Calculated properties

## GaAl3As2Sb2 (R3m, #160), germanium on the arsenic site (Ge_As) (next to 4 Al), 1 out of 8
DFT-r2SCAN results
cell length a: 4.179 Å
lattice parameter c: 41.45 Å
mean dopant–neighbour distance over the 4 closest atoms: 2.459 Å
change in cell volume per atom: -0.025 %

## Fe2NiAs (I4/mmm, #139), (100)-oriented surface, 7.0 Å thick layer
DFT-HSE06 results
remark: doubtful: it includes the strain energy of another functional's geometry
E_surf: 1.47 J/m²

## Ni5InP (P4/mmm, #123), cobalt on the nickel site (Co_Ni) (12-fold site), 1 out of 20
DFT-r2SCAN results
substitution energy: 0.92 eV

## MgTa4Rh5 (P4/mmm, #123), (101)-oriented surface, 11.4 Å thick layer
MS-PBEl results
electron work function: 3.99 eV

## YFeCrSi2 (I-4m2)
DFT-PBEsol results
magnetic moment per atom: 0.57 Bohr magnetons per atom

## Pb2SiGeO6 (Fm-3m, #225)
AM05 results
volume per atom: 10.7 Å^3/atom

## Sc3Ag4Ge2 (P31m, #157)
HSEsol results
D(E) averaged from about 0.4 eV below to about 0.4 eV above EF: 0.353 states/eV per atom

## Sc2TaCo3 (P4/mmm, #123)
DFT-r2SCAN results
polycrystalline transverse sound velocity: 3.076 km/s
ΘD (elastic): 410.7 K